4H-SiC, defect pair of fluorine at an interstitial site and sulfur substituting for carbon, 4H polytype, charge 0, spin 1/2, on the hexagonal site of C, about Cs symmetry, nucleus: C with 4 Si at 1.88 to 1.89 Å, 3.55 Å from the atom with the most spin, mean of 2 alike by HSE (remark: probably depends on the cell's size) -> ¹³C hyperfine tensor eigenvalue with the smallest absolute value 27.7 MHz, ¹³C hyperfine tensor eigenvalue with the second-largest absolute value 27.9 MHz, ¹³C hyperfine principal value Azz (largest in magnitude) 28.2 MHz, part of the ¹³C hyperfine constant a_iso due to core-electron spin polarization 0.90 MHz
Ga1 N1, defect pair of iron substituting for gallium and calcium substituting for gallium, charge +1, spin 5/2, about Cs symmetry, nucleus: Ga with 4 N at 1.92 to 1.97 Å, 5.29 Å from the atom with the most spin by PBEsol on HSE06 geometries (remark: the ground state is unsure; not a gapped ground state in this method; the isotropic part lacks core polarization) -> gallium-69 contact hyperfine constant -10.7 MHz, Ga-69 dipolar hyperfine constant A_dip (A∥ = A_iso + 2A_dip) 0.59 MHz
the aqueous equilibrium [Ce(H2O)9]⁴⁺ + C6H5O7³⁻ ⇌ [Ce(C6H5O7)(H2O)5]⁺ + 4 H2O, ligand, in any protonation state: citrate by LC-ωPBE-D3(BJ)/SMD//B3LYP-D4 with no outer waters (remark: the same calculation in ωB97M-V/SMD missed its lab check; the method's mean absolute error on like measurements is 10.4 log units) -> log₁₀ K_bind (25 °C) 47.1
Ru(0001) with 0.25 ML of O in hcp hollows, (2×2), band of the rock of CH3 bonded to C (mixed with the twist of CH2 bonded to C and Zn; the highest in wavenumber of 4 such; one mode per cell) at the reacting site after the step ZnEt2 → ZnEt* + Et*, simulation cell of 1.0 nm² by rev-vdW-DF2 (remark: such values missed their lab check in r2SCAN+rVV10; the product may have lower forms) -> harmonic vibrational wavenumber ν̃ 1202 cm^-1
hydroxylated m-HfO₂(1̄11) surface (OH coverage: 2.3 nm⁻² terminal, 2.3 nm⁻² bridging), band of the antisymmetric deformation of CH3 bonded to Al (2 modes per cell) at the reacting site after the step O-H* + AlMe3 → O-AlMe2* + CH4, simulation cell of 1.3 nm² by rev-vdW-DF2 (remark: not checked against measurements; the product may have lower forms) -> integrated IR absorption intensity per cell, polarised along the surface normal 0.5 km/mol
Pd in place of one Al atom 2.7 Å below the Al-terminated γ-TiAl(110) surface, indices of the four-atom cell by BEEF-vdW on rescaled rev-vdW-DF2 geometries (remark: the same calculation in rev-vdW-DF2 missed its lab check on pure metals) -> substitution energy of Pd for Al relative to bulk Pd and bulk Al -0.30 eV, segregation energy E_seg with respect to the same type of site at a depth of 5.5 Å (negative if this site is favoured) -0.10 eV
amorphous SiO₂ with 4.1 × 10¹⁴ F atoms/cm², etch step (*O)2SiF2 + ClF3(g) → (*O)SiF3 + *OClF2 (ClF3 breaking the Si-O back bond; once the site has reacted with 1 HF), Si center, neighbors before reaction F (1.56 Å), F (1.57 Å), O (1.60 Å) and O (1.60 Å), scission of the 1.60 Å bond, 1.45 nm² cell by r2SCAN+rVV10 (remark: this method missed its lab check on barriers; a lower path may exist; one patch of a glass that a learned potential made; one site of one small amorphous model; the surface is metastable, as it has a lower form) -> activation barrier relative to the adsorbed reactants 0.66 eV, transition-state energy minus the sum of the isolated reactant energies 0.18 eV, reverse activation energy 0.62 eV, overall energy barrier (largest rise from any state to a later one) 0.66 eV
freestanding monolayer h-BN, one impact of a neutral 25 eV Ar atom, incident along the normal, aimed at a point 0.1 Å from the highest B atom, on a line that passes 0.10 Å from B at the top and 1.38 Å from N at the top, slab at 0 K, at the moment of the greatest force on the projectile by RPBE on r2SCAN geometries (remark: not checked against measurements; one trajectory, not a mean) -> P.E. w.r.t. the resting slab and a non-interacting projectile 13.74 eV
hexagonal La₂O₃, defect pair of zirconium substituting for lanthanum and aluminum substituting for lanthanum, lowest-energy structure taken separately for each charge by r²SCAN (remark: not checked against measurements) -> minimum eigenvalue of the elastic dipole tensor P(q = +1), electron chemical potential at the VBM (positive for a defect that expands the host) -23.0 eV, intermediate principal component of the defect elastic dipole in charge state +1, Fermi energy at the valence-band maximum, positive for a defect that expands the host -18.1 eV, P_max(q = +1, EF = E_VBM), largest eigenvalue of the elastic dipole tensor (positive = expansion) 0.9 eV
the gas-phase dissociative electron attachment e⁻ + V(OMe)3 → V(OMe)2⁻ + OCH3 by CCSD(T)//ωB97X-D3(BJ) (remark: not checked against measurements; spin-contaminated) -> thermodynamic threshold energy at 0 K 3.26 eV
Cl* on I-precovered, Co/Si-terminated CoSi(100) (5.1 I/nm²), A = 1.17 nm² by optB88-vdW//rev-vdW-DF2 (remark: the same calculation in rev-vdW-DF2 missed its lab check on clean surfaces; the layer rearranges into a higher form than its reference, and a lower one may exist; the search may have missed a lower arrangement of the layer) -> energy of adsorption (negative = exothermic) -2.44 eV, change in adsorption energy relative to the clean surface (positive = weaker binding) 0.97 eV
adsorbate-free InP(111)A in its (2×2) phase, reaction AsH2C(CH3)3(g) → AsHC(CH3)3* + H* (dissociative adsorption; AsHC(CH3)3 goes to the In atom and H to the P atom) at two bonded surface atoms (bare In and bare P), surface supercell of 1.80 nm² by r2SCAN+rVV10 -> As-In internuclear distance across the new bond in the optimized product structure 2.63 Å, H-P internuclear distance across the new bond in the optimized product structure 1.42 Å
Ti3SiC2 (P63/mmc), In migration by the vacancy mechanism, on Si's site, paired with a vacancy of Si by PBEsol on r2SCAN geometries (remark: the same calculation in r2SCAN missed its lab check) -> Q at fixed vacancy concentration 0.94 eV
the reactant complex of the gas-phase silylation Co(tmeda)Cl2 + SiHCl3 → Co(SiCl3)(tmeda)Cl + HCl, quartet; tmeda: tetramethylethylenediamine by ωB97X-D3(BJ) -> r_Co–Cl (bond cleaved in the reaction) 2.23 Å, Co-Cl MBO (bond broken on reaction) 0.79, r_H–Si (bond cleaved in the reaction) 1.46 Å, H-Si MBO (bond broken on reaction) 0.95, Co-Si internuclear distance for the bond formed in going from reactants to products 4.42 Å, Mayer bond index of the Co-Si bond that the reaction creates 0.00
heavily Mg-doped InAlP₂ (P-4m2) with 3.12% substitution on the In sublattice (3.4×10²⁰ cm⁻³), non-SOC calculation, ordered alloy host at its undoped r2SCAN lattice constants, periodic neutral impurity array by r²SCAN (remark: not checked against measurements) -> number of free holes per dopant atom 1
slab model of the tetragonal ZrO₂ (101) surface (P42/nmc, free-standing, 6 cation layers), both faces clean, 1 O vacancy and 2 substitutional Y (Zr site, mid-film) per 45 Å² cell, (hkl) in the 3.6 × 3.6 × 5.2 Å setting by r2SCAN+rVV10 (remark: not checked against measurements; the doped film is only metastable) -> mean Δ bond vector, doped vs undoped, cation layer 1 from the surface, symmetrized over both faces 0.13 Å, mean Δ bond vector, doped vs undoped, cation layer 2 from the surface, symmetrized over both faces 0.14 Å, mean Δ bond vector, doped vs undoped, cation layer 3 from the surface, symmetrized over both faces 0.36 Å
m-ZrO₂, arsenic substituting for zirconium, total magnetic moment 1 μB for q = -2 and 0 μB for q = -3 by r²SCAN (remark: one charge is never the lowest (negative U); the same atoms are lower as another defect; such energies were too low in their lab check) -> vertical excitation energy from the defect level to the CBM, initial charge state -3 1.17 eV
surface reaction in which Rh(chd)* splits into Rh(cyclo[CH₂CHCHCHCHCH])* and H* on a Rh(100) slab, chd: 1,3-cyclohexadiene by r2SCAN+rVV10//rev-vdW-DF2 (remark: this method puts whole depositions too far uphill; a bond is so stretched that an adsorbate may be little more than its pieces) -> surface reaction energy ΔE, each adsorbate in its own cell -0.71 eV
the reaction CH3CH(CH3)CH3* → CH3CH(CH2)CH3* + H* on Al/Ru-terminated RuAl(110) by r2SCAN+rVV10//rev-vdW-DF2 (remark: not checked against measurements; the slab's lower magnetic state isn't used) -> surface reaction energy ΔE, each adsorbate in its own cell -0.40 eV
zinc-blende Si₀.₅Ge₀.₅, yttrium substituting for silicon, an ordered alloy, charge 0, spin 1/2, about Cs symmetry, nucleus: Ge with 3 Si at 2.37 to 2.39 Å and 1 Y at 2.82 Å, part of the defect and with the most spin by r2SCAN on HSE06 geometries (remark: sensitive to the k-mesh; rough, as it's sensitive to the k-mesh; the isotropic part lacks core polarization) -> a_iso(⁷³Ge) -98.0 MHz, b(⁷³Ge) (hyperfine tensor with A∥ = a + 2b) -17.0 MHz
hydroxylated anatase TiO₂(001) surface (4.7 terminal OH/nm²), I atom (bonded to Ti of the surface) of reacted SiH2I2 (split into H2ISi (on O) and I (on Ti)), adsorption density 0.78 nm⁻² by r2SCAN ΔSCF on r2SCAN+rVV10 geometries (remark: not checked against measurements; the real surface's full reconstruction is left out; other products may be lower) -> I 3d5/2 XPS chemical shift referenced to the I atom bonded to Si in the free SiH₂I₂ molecule -2.50 eV, initial-state contribution to the I 3d5/2 core-level shift relative to I bonded to Si in gas-phase SiH₂I₂ -0.80 eV, final-state effect on the I 3d5/2 core-electron binding energy shift from I bonded to Si in gaseous SiH₂I₂ -1.70 eV
Pd_i in amorphous Ru₅₀Ti₅₀, geometry-optimized from the largest cavities, site average by r²SCAN (remark: not checked against measurements; a learned potential made the glass) -> solution energy relative to bulk Pd -0.19 eV, solution energy at the easiest hop's saddle against bulk Pd 1.01 eV
C-type Y₂O₃, defect pair of an oxygen monovacancy and silicon substituting for yttrium, C1-symmetric defect with net charge -1 by r²SCAN -> mean Si–O distance (defect Si to 2 O neighbours) 1.725 Å, net integrated spin magnetization 0 μB
amorphous oxide with a metal composition of In:Ga:Zn = 10:1:1, In atom (bonded to 5 O; 3.27 Å from the defect) at interstitial H (charge +1; as a hydroxyl; nearest metals In at 2.7 Å, In at 2.7 Å, In at 2.9 Å, Zn at 3.1 Å and In at 3.1 Å) by LAK on r2SCAN geometries (remark: such values missed their lab check, which had only other elements; a learned potential made the glass) -> indium-115 quadrupolar coupling C_Q 204 MHz